crystal  symmetry  case  method  remark  result  experiment
Au₃Ni₅Sn₄Zr₄  #215  -  r2SCAN  doubtful  electronic density of states near the Fermi level (within about 0.4 eV) 0.354 states/eV per atom  -
Fe3Ir4Si  I4/mmm  -  PBEsol  not the ground state  mass per unit volume 15.65 g/cm^3; average distance from each atom to its closest neighbor 2.560 Å; unit-cell parameter a 3.862 Å; lattice constant c 13.72 Å; mean Ir-site bond distance (CN = 14) 2.746 Å  -
As₄Hf₂Pd  #115  shear strain of +1.5% between the [110] and [001] directions  LDA  -  electronic density of states near the Fermi level (within about 0.2 eV) 0.351 states/eV per atom  -
V2CrFe  Fm-3m  -  r2SCAN+rVV10  doubtful: a missing or small moment may come from starting with too little spin, or none  electronic density of states near the Fermi level (within about 0.2 eV) 0.350 states/eV per atom; mean Fermi speed 3.311 10⁵ m/s  -
AsCa₃Hg₂P₃  #8  -  LAK  doubtful: it includes the strain energy of another functional's geometry  formation energy from the elements -0.59 eV/atom  -
LaYO₃ (lanthanum yttrium oxide)  #148  ordered R-3 structure with 50% unlike-atom pairs  HSE06  -  formation energy from the elements -3.61 eV/atom  -
P₃Ti₇  #186  -  HSE06  -  theoretical VBM–CBM gap 0.00 eV  -
Pt3PdSe8  R-3m  -  r2SCAN+D3(BJ)  -  V/N 22.4 Å³/atom  -
Hf4CdC2As  P-6m2  -  SCAN  -  spectral reflectance at 589 nm 45.27 %; k at 589 nm 2.444; index of refraction at 193 nm 2.119; k at 193 nm 1.896  -
Al₂As₂Ga₃InSb₄  #1  +2% uniaxial deformation along [010]  MACE-MPA-0 (machine-learned potential)  -  strain energy per atom 2.446 meV atom⁻¹; axial stress under uniaxial loading (tensile positive) 1.372 GPa  -
ZnSe (zinc selenide)  #186  -0.8% uniaxial deformation along [11-20]  PBEsol  -  strain energy per atom 0.370 meV atom⁻¹; axial stress under uniaxial loading (tensile positive) -0.658 GPa  -
C₂PSeTi₄  #187  -  r2SCAN+rVV10  doubtful: it includes the strain energy of another functional's geometry  formation energy from the elements -1.22 eV/atom  -
CGa₂LaOs₂  #123  -  r2SCAN  -  mass per unit volume 11.49 g/cm^3; average distance from each atom to its closest neighbor 2.347 Å; unit-cell parameter a 4.139 Å; lattice constant c 5.659 Å; mean Ga-site bond distance (CN = 5) 2.582 Å  -
CuFSSr  #129  -3.6% uniaxial deformation along [001]  PBEsol+D3(BJ)  -  median energy of optical excitations 5.831 eV; strain energy per atom 4.917 meV atom⁻¹; axial stress under uniaxial loading (tensile positive) -2.558 GPa  -
μ-Co₆Ta₇  -  +1% uniaxial deformation along [0001]  r2SCAN  -  average lateral strain -0.277 %  -
BiGeScTe₄  -  free-standing 2D crystal, isotropic in-plane strain of +1%  HSE06  doubtful  electron affinity (EA) 5.02 eV  -
Al₂NiRu₄Ti  #166  -  SevenNet-l3i5 (machine-learned potential)  -  elastic stiffness constant C44 60.44 GPa; polycrystalline Poisson's ratio ν (Hill average) 0.380; longitudinal acoustic velocity (polycrystalline average) 6.048 km s⁻¹; polycrystalline transverse sound velocity 2.657 km s⁻¹; Debye temperature from elastic constants 373.7 K  -
Ru5CoNi2  I4/mmm  at 8 GPa  PBEsol+DMFT  -  largest lasting magnetic moment of any d shell in the paramagnetic regime 0.906 μB; largest instantaneous d-shell magnetic moment 1.671 μB; quasiparticle mass enhancement 1.776  -
CuInPd₂  #123  biaxial ε∥ = +2%, (110) plane  LDA  -  theoretical VBM–CBM gap 0.00 eV  -
BiFNiPb  #129  +0.75% uniaxial deformation along [001]  PBEsol  doubtful: the k-mesh, or the interpolation on it, may be too coarse  electronic density of states near the Fermi level (within about 0.2 eV) 0.618 states/eV per atom  -
CuAlSe₂ (copper aluminum diselenide)  #160  -  PBE0  -  theoretical lowest direct bandgap 0.866 eV  CuAlSe2 (chalcopyrite, I-42d): band gap 2.7 eV (298 K)
Sr₃WO₆ (tristrontium tungstate)  #12  -  WC  doubtful: it includes the strain energy of another functional's geometry  formation energy from the elements -2.80 eV/atom  -
PTeYZn  #166  -  rev-vdW-DF2  -  V/N 25.0 Å³/atom  -
Bi₃InSe₂Te₄  #44  -  r2SCAN  -  electronic density of states near the Fermi level (within about 0.2 eV) 0.504 states/eV per atom  -